With r2SCAN, we obtain for the scandium aluminum nitride ScAl₂N₃ (space group Pmn2₁) (remark: without LO-TO splitting) a highest optical phonon frequency at Γ of 875 1/cm.
With r2SCAN, we obtain for cubic spinel zinc orthogermanate a mass density of 6.15 g cm⁻³, a decomposition energy (negative if stable) of 44 meV per atom and a cohesive energy per atom of 4.31 eV atom⁻¹. When Zn2GeO4 (R-3) is measured, the density is 4.823 g/cm³.
Calculations on MgIn₆As₄Se₄ (space group F-43m) with r2SCAN+rVV10 yield a cell volume per atom of 29 Å³ per atom.
With r2SCAN+rVV10, we obtain for Na12Bi4O11 (space group Cm) a cell volume per atom of 16 Å³ per atom.
With r2SCAN, we obtain for the cesium magnesium aluminum telluride CsMg₆Al₅Te₁₄ (space group P1) a cell volume per atom of 34 Å³ per atom.
With r2SCAN+rVV10, we obtain for a (102) slab of ordered Cd₀.₅Zn₀.₅In₂SnAs₄ (space group C2) an E_surf of 0.7 J m-2.
With HSE06, on the structure from r2SCANh, of the electrons alone, at long wavelengths, we obtain for the cesium lithium tantalum oxide Cs₂LiTaO₄ (space group Pca2₁) a n (HSE06) of 1.702 and an optical birefringence from the HSE06 hybrid functional of 0.003.
Calculations on ordered Mg₀.₅Zn₀.₅Hf₀.₅Ti₀.₅Al₂ (space group Pmm2) (spin-orbit: if heavy) with the Boltzmann equation for a metal (r2SCAN, scaled by Ziman's formula, with PBEsol's spin-orbit correction) yield an electrical resistivity due to phonon scattering at 77 K in the Ziman approximation, using r2SCAN with any correction for spin-orbit interaction of 1.08 μΩ-cm.
Calculations on a (11-20) slab of potassium aluminum tin phosphide KAl₃SnP₄ (space group P3m1) with r2SCAN+rVV10 yield an E_surf of 1.1 J m-2.
Calculations on NaAlSi₃As₂ (space group R3m) (temperature: 300) with Boltzmann equation in the hybrid HSE06 yield an average lattice thermal conductivity at 300 K from the Boltzmann transport equation (HSE06) of 11.18 W m-1 K-1, a κL along the lowest-κL direction (HSE06, 300 K) of 1.77 W m-1 K-1, a maximum-to-minimum directional phonon thermal conductivity ratio at 300 K from HSE06 of 9, a mode-averaged phonon linewidth normalized by frequency at 300 K with the HSE06 hybrid functional of 0.7 % and a coherence (tunnelling) conductivity normalised to total κL at 300 K (HSE06 + BTE) of 0.61 %.
With strained cells' stresses (r2SCAN), we obtain for the cesium rhodium sulfide CsRh₅S₈ (space group C2/m) (temperature: 600, bands: hse06, carriers: holes, doping: 19) a longitudinal modulus used as AMSET input of 128 GPa.
With r2SCAN, we obtain for a (001) slab of Ba₂Hg(BO₃)₂ (space group C2/m) (remark: perhaps lowered by a distortion) an E_surf of 0.4 J m-2.
Calculations on the sodium bismuth indium selenide Na₂BiInSe₄ (space group P2/c) with r2SCAN yield a total magnetic moment per atom of 0.0 μ_B/atom.
Calculations on YZr₂Ni₃InBi₂ (space group Imm2) with r2SCAN+rVV10 yield a total magnetic moment per atom of 0.0 μ_B/atom.
With r2SCAN, with independent particles, we obtain for TiSn5O3 (space group P21) a film k at 365 nm of 2.49 and a film refractive index at 365 nm of 3.10.
Calculations on LaMgAsO (space group P4/nmm) with r2SCAN yield a ΔHf of -2.3 eV atom⁻¹.